## gaseous InCl2(NMe2)
PBE0-D3(BJ) results
interatomic distance between the central indium atom and the chlorine atom of the ligand: 2.310 Å
interatomic distance between the central indium atom and the nitrogen atom of the ligand: 1.985 Å
central In atomic charge from intrinsic atomic orbitals: 1.03 e
q$_{Bader}$(In), central atom: 1.61 e

## gaseous [InCl2(OH)]2
PBE0-D3(BJ) results
interatomic distance between the central indium atom and the chlorine atom of the ligand: 2.303 Å
interatomic distance between the central indium atom and the oxygen atom of the ligand: 2.123 Å
central In atomic charge from intrinsic atomic orbitals: 1.14 e
q$_{Bader}$(In), central atom: 1.78 e
M–M distance, where M is the central atom: 3.287 Å

## homogeneous gas-phase protolytic reaction between InCl$_3$ and HI producing InCl$_2$I and HCl
ωB97X-D3(BJ) results
bond length r(In–Cl) (reactant 1, reacting bond): 2.28 Å
Mayer bond order of the reacting In-Cl bond in the first reactant: 1.06
Hirshfeld atomic charge on indium in reactant 1: 0.67 e
length of the reacting H–I bond in the second reactant: 1.61 Å
second-reactant Mayer bond order for the H–I bond that undergoes reaction: 0.99

## gaseous InCl(NMe2)2, name: chlorobis(dimethylamido)indium
ωB97X-D3(BJ) results
In–Cl separation: 2.329 Å
distance from central In to ligand N: 1.988 Å
angle subtended at In by Cl and N: 114 °
∠N–In–N: 131 °

## transition state for the gas-phase silylation reaction InCl$_3$ + SiH$_2$Cl$_2$ → In(SiHCl$_2$)Cl$_2$ + HCl, along the singlet reaction coordinate
ωB97X-D3(BJ) results
r(In–Cl) for the bond being broken: 2.53 Å
Mayer bond order of the breaking In–Cl bond: 0.56
r(H–Si) for the bond being broken: 1.89 Å
Mayer bond order of the breaking H–Si bond: 0.32
r(In–Si) for the bond being formed: 2.75 Å
Mayer bond order (MBO) of the In–Si bond being formed: 0.51

## gaseous InCl2(dmp), dmp: 3-dimethylaminopropyl
PBE0-D3(BJ) results
interatomic distance between the central indium atom and the chlorine atom of the ligand: 2.360 Å
interatomic distance between the central indium atom and the carbon atom of the ligand: 2.157 Å
interatomic distance between the central indium atom and the nitrogen atom of the ligand: 2.352 Å
central In atomic charge from intrinsic atomic orbitals: 0.91 e
q$_{Bader}$(In), central atom: 1.48 e

## gaseous InCl(NH3)⁻, doublet, in loosely held pieces, anion of: amminechloroindium
ωB97X-D3(BJ) results
In–Cl separation: 2.576 Å
In–N separation: 3.316 Å

## TS of the ligand exchange InCl$_3$(g) + SiH$_2$Cl$_2$(g) → InHCl$_2$(g) + SiHCl$_3$(g), along the singlet reaction coordinate
ωB97X-D3(BJ) results
r(In–Cl) for the bond being broken: 2.45 Å
Mayer bond order of the breaking In–Cl bond: 0.54
r(Si–H) for the bond being broken: 1.63 Å
Mayer bond order of the breaking Si–H bond: 0.55
r(In–H) for the bond being formed: 1.86 Å
Mayer bond order (MBO) of the In–H bond being formed: 0.38

## the product complex of the gas-phase ligand exchange InCl3 + Al(C2H5)3 → In(C2H5)Cl2 + Al(C2H5)2Cl, singlet
ωB97X-D3(BJ) results
length of the In–Cl bond that is cleaved in the reaction: 2.52 Å
In-Cl Mayer bond order (bond broken by the reaction): 0.47
length of the Al–C bond that is cleaved in the reaction: 4.35 Å
Al-C Mayer bond order (bond broken by the reaction): 0.00
d(In–C) for the bond formed by the reaction: 2.13 Å
Mayer bond order of the new In–C bond made by the reaction: 1.05

## gaseous InCl(PH3)⁺, doublet, cation of: chloro(phosphine)indium
ωB97X-D3(BJ) results
In–Cl separation: 2.290 Å
In–P separation: 2.673 Å
angle subtended at In by Cl and P: 102 °

## gaseous InCl(OH)2, name: chlorodihydroxoindium
ωB97X-D3(BJ) results
In–Cl separation: 2.312 Å
distance from central In to ligand O: 1.959 Å
minimum bond angle θ(Cl–In–O): 119 °
widest Cl–In–O angle: 120 °
∠O–In–O: 121 °

## pre-abstraction complex for InCl$_3$ + CH$_3$ → InCl$_2$ + CH$_3$Cl (gas phase), spin-1/2 state
ωB97X-D3(BJ) results
length of the In–Cl bond that is cleaved in the reaction: 2.30 Å
In-Cl Mayer bond order (bond broken by the reaction): 1.01
d(C–Cl) for the bond formed by the reaction: 3.59 Å
Mayer bond order of the new C–Cl bond made by the reaction: 0.00

## gaseous InCl2(NEtMe)⁺, doublet, cation of: dichloro(ethylmethylamido)indium
ωB97X-D3(BJ) results
remark: the ion is at best metastable
distance from central In to ligand Cl: 2.249 Å
In–N separation: 2.175 Å
∠Cl–In–Cl: 141 °
minimum bond angle θ(Cl–In–N): 109 °
widest Cl–In–N angle: 110 °

## vapor-phase ligand metathesis of InCl$_3$ with Zn(C$_2$H$_5$)$_2$ giving In(C$_2$H$_5$)Cl$_2$ and Zn(C$_2$H$_5$)Cl
ωB97X-D3(BJ) results
bond length r(In–Cl) (reactant 1, reacting bond): 2.28 Å
Mayer bond order of the reacting In-Cl bond in the first reactant: 1.06
Hirshfeld atomic charge on indium in reactant 1: 0.67 e
length of the reacting Zn–C bond in the second reactant: 1.96 Å
second-reactant Mayer bond order for the Zn–C bond that undergoes reaction: 0.97
zinc partial charge in reactant 2 (Hirshfeld scheme): 0.48 e

## the gas-phase ligand exchange InCl3 + AlH(CH3)2 → InHCl2 + Al(CH3)2Cl
ωB97X-D3(BJ) results
bond length r(In–Cl) (reactant 1, reacting bond): 2.28 Å
Mayer bond order of the reacting In-Cl bond in the first reactant: 1.06
Hirshfeld atomic charge on indium in reactant 1: 0.67 e
length of the reacting Al–H bond in the second reactant: 1.59 Å
second-reactant Mayer bond order for the Al–H bond that undergoes reaction: 0.94
aluminum partial charge in reactant 2 (Hirshfeld scheme): 0.55 e

## gaseous InCl2(NH3)⁻, singlet, anion of: amminedichloroindium
ωB97X-D3(BJ) results
distance from central In to ligand Cl: 2.616 Å
In–N separation: 2.725 Å
∠Cl–In–Cl: 97 °
angle subtended at In by Cl and N: 75 °